First-principles data

r²SCAN with HSE06 band edges predicts that Ge(111) with a PdSi overlayer has an Ec − EF at the interface of 0.668 eV and an EF − Ev at the interface of -0.0153 eV.
r²SCAN+rVV10 predicts that Cmcm SrSn(010) on Cmcm NiB(010), fit 2 has a work of separation of 1.33 J m⁻², a smallest cross-interface atomic separation of 2.51 Å and a contact potential difference (CPD) of -3.13 eV.
r2SCAN predicts that Si(100) with a TiSi2 overlayer has an interfacial energy per unit area (γ_int) of 1.54 J m⁻².
r²SCAN+rVV10 with HSE06 band edges gives AlN(10-10) deposited on LaYO3(110) a valence band offset ΔEv (positive if lower in the substrate) of 0.597 eV and a conduction band offset ΔEc (positive if lower in the substrate) of -0.114 eV.
r²SCAN+rVV10 gives the KH(100)/ZnSb(100) interface a work of separation of 0.199 J m⁻², a smallest cross-interface atomic separation of 3.27 Å and an interface dipole potential of -0.940 eV.
r2SCAN gives NiSi2 on InAs(110) an interfacial energy per unit area (γ_int) of 1.02 J m⁻².
r²SCAN+rVV10 gives the fcc Co(100)/Co2MnGa(100) interface a work of separation of 4.50 J m⁻², a smallest cross-interface atomic separation of 2.32 Å and a contact potential difference (CPD) of 0.0264 eV.
r²SCAN+rVV10 gives P21/m ZrS3(001) on Fm-3m BaO(100) a work of separation of 0.418 J m⁻², a smallest cross-interface atomic separation of 3.42 Å and an interface dipole potential of 1.56 eV.